DFT results

AgHg2BSe4 [I-42m] was studied in r2SCAN+rVV10, where its formation energy equals -0.17 eV per atom.